Computed values

According to BEEF-vdW, SiBr2Cl (C2/m, #12) (at 1.5 GPa) (remark: without LO-TO splitting) has a highest optical phonon frequency at Γ of 577 cm^-1.
According to r2SCAN+SOC, BiAg3S4 (I-42m, #121) has an E_form of -0.07 eV atom⁻¹.